Computed values

crystal & space group & case & theory & remark & result \\
\hline
C$_{2}$H$_{6}$* → C$_{2}$H$_{5}$* + H* on the Si-terminated tetragonal WSi$_{2}$(112) surface & - & - & harmonic transition-state theory on r2SCAN+rVV10//rev-vdW-DF2 & the same calculation in rev-vdW-DF2 missed its lab check on barriers & log10 of the forward rate constant in s⁻¹ at 200 °C -0.7; log10 of the forward rate constant in s⁻¹ at 300 °C 1.4; log10 of the forward rate constant in s⁻¹ at 400 °C 2.8; log10 k$_{b}$ (s⁻¹ per site, unit coverages) at 300 °C -6.8; log10 of the reactive uptake coefficient per gas-surface collision at T = 300 °C -10.6 \\
low-density amorphous structure of InGaZnO$_{4}$ at 5.24 grams per cubic centimetre & - & Zn atom (neighbours O at 1.87 and 1.91 Å; nearest metal In at 2.91 Å; 1.84 Å from the defect) at an O vacancy holding one H (charge 0; as H on metal; the missing O was bonded to 1 In and 2 Zn; nearest metals Zn at 1.8 Å, In at 1.9 Å, Zn at 2.1 Å, Zn at 2.5 Å and Zn at 3.2 Å) & HSE06 on r2SCAN geometries & not checked against measurements; a learned potential made the glass; the isotropic part lacks core polarization; this form is never the stable one in HSE06 & contact hyperfine coupling to the Zn-67 nucleus 204 MHz; smallest-magnitude ⁶⁷Zn A-tensor principal component 194 MHz; zinc-67 principal hyperfine parameter A of intermediate magnitude 199 MHz; ⁶⁷Zn HFC tensor principal value of greatest magnitude 220 MHz \\
NH$_{2}$/NH-terminated β-Si$_{3}$N$_{4}$(0001) (6.0 NH$_{2}$ nm⁻², 6.0 NH nm⁻²) & - & band of the C-H stretch of CH2 bonded to C and N (the higher in wavenumber of 2 such; 2 modes per cell) at the reacting site after the step N-H* + Hf(NEtMe)4 → N-Hf(NEtMe)3* + HNEtMe, 1.5 nm² supercell & rev-vdW-DF2 & not checked against measurements; the product may have lower forms & surface-normal component of the infrared intensity per cell 5.4 km/mol \\
amorphous Ga2O3 & - & O atom (bonded to 3 Ga; 3.16 Å from the defect) at interstitial H (charge +1; as a hydroxyl; nearest metals Ga at 2.4 Å, Ga at 2.5 Å, Ga at 2.8 Å, Ga at 3.3 Å and Ga at 3.3 Å) & r²SCAN & not checked against measurements; a learned potential made the glass; includes a lasting rearrangement of the glass; without the cell's charged background, about 0.2 eV higher per unit of positive charge; with the core hole its sign may differ & initial-state O 1s binding energy relative to the average for oxygen in the defect-free film -0.36 eV; O 1s binding energy shift in the initial-state approximation, relative to the same atom without the defect 0.26 eV \\
reaction [In(C$_{2}$H$_{4}$NO$_{2}$)(H$_{2}$O)$_{4}$]²⁺ ⇌ [In(C$_{2}$H$_{4}$NO$_{2}$)(OH)(H$_{2}$O)$_{3}$]⁺ + H⁺ in aqueous solution & - & ligand, in any protonation state: glycinate & ωB97M-V/C-PCM//B3LYP-D4 with no outer waters and a literature proton hydration energy & the same calculation in ωB97M-V/SMD missed its lab check & pKa (25 °C) -5.3 \\
amorphous Al2O3 with 7.2 OH per nm² & - & reaction O-[C3H9Si]* + Mo(NtBu)2(NMe2)2 → O-Mo(NtBu)2(NMe2)* + [C3H9Si]NMe2 (Mo(NtBu)2(NMe2)2 = bis(tert-butylimido)bis(dimethylamido)molybdenum) at a full inhibitor layer of (dimethylamino)trimethylsilane (bound by SiMe3(NMe2) + H* → SiC3H9* + C2H7N; 2.7 per nm²), 1.11 nm² cell, gas at 10 Pa & transition-state theory on r2SCAN+rVV10 & not checked against measurements; crowded by its periodic images; one patch of a glass that a learned potential made; the slab has a lower form; with estimated vibrations & Arrhenius activation energy referenced to the adsorbed state at 250 °C 2.21 eV; log10 of the frequency factor for reaction of the adsorbed molecule in s⁻¹ at 250 °C 10.2; log10(k/s⁻¹) from the adsorbed state at 250 °C -11.2 \\
silicon-doped tetragonal HfO$_{2}$ (P42/nmc) with 6.25% of cation sites taken by Si and 1.56% of O sites empty without charge compensation & - & fully relaxed, single Hf$_{30}$Si$_{2}$O$_{63}$ SQS & LDA & the same calculation in r2SCAN+rVV10 missed its lab check; the tetragonal cell is distorted, and is tetragonal only on average & mean strain-clamped static permittivity, electronic plus ionic 40.9; minimum principal static dielectric constant (clamped, constant strain) 20.1; middle eigenvalue of the static dielectric tensor at fixed strain 44.2; largest principal low-frequency dielectric constant, clamped (fixed strain) 58.4 \\
B2 ScAg & Pm-3m & - & HSE06 & not checked against measurements & ballistic conductance per unit area across the (001) plane 0.704 ×10¹⁵ S/m²; ballistic conductance per unit area across the (110) plane 0.808 ×10¹⁵ S/m²; ballistic conductance per unit area across the (111) plane 0.862 ×10¹⁵ S/m²; orientation-averaged ballistic conductance per unit area 0.798 ×10¹⁵ S/m² \\
the gas-phase reaction [ZnMe(OMe)]2 → 2 ZnMe(OMe) & - & - & CCSD(T)//PBE0-D3(BJ) & not checked against measurements & ΔH$_{diss}$(298 K) 170.2 kJ/mol \\
cubic C & Fd$\bar{3}$m & C PKA, 4-fold coordinated by C, 184 atoms in the cell, 0 K, knock-on direction ≈3° from [$\bar{1}$$\bar{1}$$\bar{1}$] and 69° from an outward bond vector, C atom 4.6 Å ahead and 0.2 Å off that line, one run with recoil energy 32.6 eV & r2SCAN molecular dynamics & - & kinetic energy of the primary knock-on atom at 2.46 fs 28.01 eV; kinetic energy of the primary knock-on atom at 3.47 fs 24.93 eV; kinetic energy of the primary knock-on atom at 5.06 fs 19.72 eV; kinetic energy of the primary knock-on atom at 7.44 fs 12.29 eV; kinetic energy of the primary knock-on atom at 11.22 fs 5.18 eV; kinetic energy of the primary knock-on atom at 16.89 fs 2.46 eV \\
V_O with 2 added H near the a-Al$_{2}$O$_{3}$/a-In$_{3}$GaZn$_{2}$O$_{8}$ interface & - & 2.6 Å into the a-In$_{3}$GaZn$_{2}$O$_{8}$ from interface 1 & r²SCAN & one site in one model; a metastable level in HSE06; the glass itself may hold the carrier; the passivant doesn't stay bonded at the defect; the defect moves or rebonds away from this site; includes a wider rearrangement of the stack; an unsure charge correction; the same calculation in HSE06 missed its lab check & thermodynamic transition level ε(+4/+3) relative to the valence band maximum of amorphous In$_{3}$GaZn$_{2}$O$_{8}$ 0.96 eV \\
amorphous AlF3 & - & reaction Al* + 3 F* → Al vacancy + AlF3(g) at a top Al atom (originally bonded to 5 F), 1.39 nm² cell & rev-vdW-DF2//r2SCAN+rVV10 & not checked against measurements; one site of one small amorphous model & energy change on desorption of the etch product 3.69 eV \\
amorphous HfO$_{2}$ with a surface OH density of 6.7 nm⁻² & - & surface O atom (bonded to 3 Hf; 3.8 Å below the adsorbate-free surface's top heavy atom) beside intact adsorbed MoOCl4, 0.84 nm⁻² coverage & PBEsol ΔSCF on r2SCAN+rVV10 geometries & its lab check passed, but had no case like this; one small patch, and a learned potential made the glass; at best metastable, as a reacted form is lower; a bond of the surface opens & O 1s binding energy (referenced to the vacuum level of the adsorbate-free surface, calibrated to one measured line) 534.62 eV; O 1s BE shift from the substrate signal 0.11 eV \\
one Ni atom on free-standing graphene with a trivacancy & - & - & r2SCAN+rVV10 & this method missed its lab check & binding energy at the most stable site, relative to the free atom (positive = bound) 6.89 eV; energy at the most stable site relative to bulk Ni -2.04 eV; energy of the lowest-energy site referenced to the adatom on the pristine sheet -5.70 eV \\
pair of neutral Li and S atoms in vacuum & - & lowest electronic state found, classical scattering, repulsive part of the potential, vs. center-of-mass energy & scalar-relativistic CCSD(T) & not checked against measurements; less sure, as one determinant describes the pair poorly & momentum-transfer cross section at 1000 eV 0.248 Å²; momentum-transfer cross section at 3000 eV 0.0761 Å² \\
the reaction CH3C(CH2)OH* → CH3C(CH)OH* + H* on Rh(211) & - & - & r2SCAN+rVV10//rev-vdW-DF2 & not checked against measurements; the slab's lower magnetic state isn't used & ΔE of reaction with adsorbates at infinite separation -0.04 eV \\
NiAl & Pm-3m & Cu migration by the vacancy mechanism, on Al's site, paired with a vacancy of Al & optB86b-vdW on r2SCAN geometries & the same calculation in r2SCAN missed its lab check & activation energy for diffusion with a frozen-in vacancy concentration 2.15 eV \\
Mg adatom on free-standing 1H-TaS$_{2}$ monolayer with a Ta monovacancy & - & initial adsorption site, periodic layer of 47 atoms per supercell & rev-vdW-DF2 & - & E$_{vac}$ − E$_{F}$ on the atom's side 6.14 eV \\
a free-standing (101) film of 12 cation layers cut from polar orthorhombic (Pca21) Hf0.5Zr0.5O2 & - & polar axis c, Hf and Zr in alternate planes, with 1 × (OH⁻ added on the positive face and H⁺ added on the negative face) per 37 Å² cell & r2SCAN+rVV10 & not checked against measurements & d_7,8 (cation layers numbered from the P+ surface) 1.812 angstrom; d_8,9 (cation layers numbered from the P+ surface) 1.830 angstrom; d_9,10 (cation layers numbered from the P+ surface) 1.791 angstrom; d_10,11 (cation layers numbered from the P+ surface) 1.908 angstrom; d_11,12 (cation layers numbered from the P+ surface) 1.630 angstrom \\
SiO on Al-terminated gamma-TiAl(110) & - & - & rev-vdW-DF2 & some starts fell apart, so it may be short-lived & adsorption zero-point energy difference, adsorbed minus free state 0.03 eV; Bader net charge Q$_{ads}$ -2.15 e; work function change upon adsorption at one adsorbate per 1.37 nm² 0.07 eV; highest-frequency harmonic mode of the adsorbate 413 1/cm \\
scandium vacancy on the (211) surface of AuCu3-type Al$_{3}$Sc with mixed Al/Sc termination & - & unreconstructed surface, lowest-energy termination & r²SCAN & not checked against measurements & ν$_{0}$ along [01$\bar{1}$] from the Vineyard formula 1300 THz; imaginary frequency of the transition state for diffusion along [01$\bar{1}$] (absolute value) 3.4 THz \\
interstitial Ru in fluorinated silica glass (SiOF) containing 7% F & - & mean of per-cell minimum-energy sites & r2SCAN+rVV10 on r2SCAN geometries & not checked against measurements; the glass is a bond-switching model & (+2/+1) CTL above the VBM 1.37 eV; (+1/0) CTL above the VBM 3.72 eV; (0/-1) CTL above the VBM 4.68 eV \\
amorphous InGaZnO_x (In/Ga/Zn molar ratio 4/2/3) & - & O atom (bonded to 2 In, 1 Ga and 1 Zn; 2.81 Å from the defect) at an O vacancy holding one H (charge -1; as H on metal; the missing O was bonded to 3 In; nearest metals In at 1.7 Å, In at 2.1 Å, In at 2.3 Å, Ga at 3.0 Å and Zn at 3.1 Å) & HSE06 on r2SCAN geometries & such values missed their lab check; a learned potential made the glass; it may ionize in a larger cell; metals trap two of the electrons, and in HSE06 such forms are almost never as stable as charge +1 & ¹⁷O quadrupole coupling C_Q (eQV_zz/h) 2.81 MHz \\
Si & - & (Te$_{\mathrm{Si}}$ + O$_{\mathrm{i}}$) complex, charge 0, Cs symmetry, local vibrational mode: the highest of 2, an asymmetric Si-O-Si stretch & RPBE at r2SCAN's lattice & - & harmonic frequency calculated in the 64-atom host supercell with one k-point 1048 1/cm \\
low-k organosilicate glass (SiCOH) with a 2:3 CH3:Si ratio (Si$_{27}$C$_{18}$O$_{45}$H$_{54}$ supercell) & - & reaction Si-CH3 + HCl → Si-Cl + CH4 of one molecule with one Si-CH3 bond, for one representative 1.85 Å Si–C bond, attacked Si coordinated by 3 O and 1 C, leaving C by 3 H and 1 Si, at 108°, 112° and 113° to the breaking bond & r2SCAN+rVV10 & this method missed its lab check on reaction energies; the glass is a bond-switching model & reaction energy (relative to the gas-phase molecule and pristine glass, by-product in the gas phase, negative if exothermic) -1.08 eV \\
regular Si atom (as a self-trapping site) near the interface of Si4O5N2 on Si(001) & - & 0.6 Å from interface 1 in a-Si$_{4}$O$_{5}$N$_{2}$, coordinated by 1 N and 3 O & TASK & one site in one model; shallow levels aren't counted & thermodynamically stable charge state across the entire band gap of Si 0.00 e \\
rhombohedral MoS$_{2}$ & - & Hf$_{\mathrm{Mo}}$ & r2SCAN+rVV10 with HSE06 band edges & spin-orbit coupling matters here, and is left out; less sure for a partly filled d or f shell & (-1/-2) CTL above the VBM 0.73 eV; (-1/-2) CTL below the CBM 0.70 eV \\
amorphous In-Ga-Zn oxide (In:Ga:Zn = 2:3:1) & - & O atom (neighbours Ga at 1.94 Å (which has 6 O), Ga at 1.97 Å (5 O), In at 2.06 Å (5 O); 2.81 Å from the defect) at an O vacancy (charge 0; the missing O was bonded to 2 In and 1 Ga; nearest metals In at 2.2 Å, In at 2.3 Å, Ga at 2.9 Å, In at 3.0 Å and Zn at 3.4 Å) & HSE06 ΔSCF on r2SCAN geometries & not checked against measurements; a learned potential made the glass; it may ionize in a larger cell & O 1s BE shift vs. mean O BE of the defect-free film -0.58 eV \\
Ru(0001) with O adatoms occupying 25% of the hcp hollow sites in a (2×2) array & - & reaction Hf(NEtMe)4 → C12H31HfN4* + H* (by C-H scission, on the surface's metal atoms; Hf(NEtMe)4 = tetrakis(ethylmethylamido)hafnium), 1.01 nm² surface unit cell & r2SCAN+rVV10 & this method missed its lab check on barriers; crowded by its periodic images & activation energy E$_{a}$ referenced to the adsorbed state 0.39 eV; transition-state energy relative to the separated reactants -2.73 eV \\
rhombohedral perovskite LaAlO$_{3}$ & - & N$_{\mathrm{O}}$, energetically preferred configuration in each charge state & HSE06 & rough, as the host's stress is far from linear; not checked against measurements & minimum principal component of the elastic dipole tensor, charge state -1, Fermi level at the valence band maximum (positive for expansion) 1.3 eV; intermediate principal value of the elastic dipole tensor (positive = expansive) for charge state -1, Fermi level at the VBM 2.5 eV; most positive principal value of the elastic dipole tensor for charge state -1, Fermi level pinned at the VBM (positive for an expansive defect) 7.1 eV \\
P21/c HfO$_{2}$ with 6.25% of the cations replaced by La and 6.25% by Nb & - & film constrained in plane to the (001) net of the polar phase, biaxially strained by -2%, own lowest-energy orientation, alloy modeled by one Hf$_{28}$La$_{2}$Nb$_{2}$O$_{64}$ SQS & r²SCAN & not checked against measurements & minimum pseudocubic lattice parameter 4.969 angstrom; intermediate edge length of the pseudocubic cell 5.171 angstrom; largest pseudocubic lattice parameter 5.420 angstrom \\
P21/c HfO$_{2}$ with 6.25% of the cations replaced by In and 6.25% by Ta & - & fully relaxed, single Hf$_{28}$In$_{2}$Ta$_{2}$O$_{64}$ SQS & r2SCAN+rVV10 & - & β 99.1 °; unit-cell volume per cation site 34.21 Å^3 \\